Simulation summary

## MgHg₅Se₄Te₂ [#156], -1% (0001) biaxial strain
DFT-PBEsol results
lowest optical phonon at the zone centre (negative if imaginary): 14.27 cm⁻¹

## TiCoAl₅ [#123]
hybrid DFT (HSE06) results
energy of formation: -0.40 eV per atom

## MgAg2SiSe4 [I-42m]
HISS results
bulk modulus: 54 GPa

## MgTaRu2 [Fm-3m]
DFT (LDA) results
energy of formation: -0.31 eV per atom

## MgBeSe₂ [#122]
DFT (r2SCAN) results
elastic constant C13: 51.15 GPa
elastic constant C33: 77.77 GPa
elastic constant C44: 42.41 GPa
Poisson's ratio (Hill average): 0.295
longitudinal speed of sound in a polycrystal: 5.280 km/s
transverse speed of sound in a polycrystal: 2.849 km/s

## Ba3SrTaNbO9 [P3m1]
MACE-MPA-0 (machine-learned potential) results
volume: 16.2 Å³ per atom

## Y₃BiO [#221]
LDA (VWN) results
density of states within about 0.4 eV of the Fermi level: 1.009 states/eV per atom

## RhAlBr₆ [#5]
HSE06+D3 results
lowest optical phonon at the zone centre (negative if imaginary): 73.79 cm⁻¹

## In5Sb3As2 [C2]
DFT-PBEsol results
shear modulus (Hill average): 22.41 GPa
Young's modulus (Hill average): 58.07 GPa
Poisson's ratio (Hill average): 0.296
Vickers hardness (empirical estimate): 3.384 GPa
longitudinal speed of sound in a polycrystal: 3.691 km/s
transverse speed of sound in a polycrystal: 1.988 km/s

## Sc₂AsTe [#194], -1% (0001) biaxial strain
DFT-PBEsol results
density of states within about 0.2 eV of the Fermi level: 0.508 states/eV per atom
energy relative to the unstrained cell: 1.789 meV/atom
mean in-plane stress, positive in tension: -1.369 GPa

## LiNa₂CuO₂ [#139]
DFT-PBEsol results
volume: 13.9 Å³ per atom

## InAlN₂ [#156]
DFT-PBEsol results
volume: 12.9 Å³ per atom